Simulation summary

| formula | space group | case | theory | remark | result |
|---|---|---|---|---|---|
| Ta2S | - | vanadium on the Ta site (13-fold site) in a sheet, 25% V | r²SCAN | - | a 3.271 Å; out-of-plane distance between the outermost atoms 6.889 Å; ⟨d⟩ from the doped site to its 13 NNs 2.898 Å; ΔA_atom/A_atom -2.897 % |
| Co3Al2B2 | Cmmm, #65 | (100)-oriented surface, 7.3 Å film | vdW-DF-C09 | doubtful: it includes the strain energy of another functional's geometry | surface energy 3.24 J m⁻² |
| LaRu2In2B | P4/mmm | C substituting for B, 1 in 4 | HSE | - | density of states within about 0.4 eV of the Fermi energy 0.275 states/eV per atom |
| BaMgCu | P4/nmm, #129 | (100)-oriented surface, 6.5 Å film | GGA-PBEsol | - | surface energy 0.68 J m⁻² |
| L12 MnPd3 | - | (111)-oriented surface, 4.4 Å film | HSE | doubtful: it includes the strain energy of another functional's geometry | surface energy 1.33 J m⁻² |
| W2Ga2Al7 | - | (010) film, about 12 Å thick (on the ordered crystal's own axes) | HSE | - | density of states within about 0.2 eV of the Fermi energy 0.393 states/eV per atom |
| La2Sn2O7 | Fd-3m | Y substituting for La, 1 in 8 | r²SCAN | - | substitution energy E_sub -0.18 eV |
| YSc4In3N8 | C2/m | neutral N vacancy (next to 2 In and 4 Sc), 32-atom cell, from the pure elements | GGA-PBEsol | - | formation enthalpy 2.55 eV |
| CsNa2Bi | Pmmn | - | r²SCAN | - | E_form -0.51 eV/atom |
| Fe2SN3 | Pm | - | GGA-PBEsol | - | bulk elastic modulus 234 GPa |
| Cd3SSeTe | P63mc | (10-10) surface, 11.3 Å film | r²SCAN | - | EA 4.25 eV |
| aluminum monoselenide | P63mc, #186 | Br on the Se site (site 4 of 4), 1 in 24 | SevenNet-0 (machine-learned potential) | doubtful: it includes the strain energy of another functional's geometry | substitution energy E_sub -0.07 eV |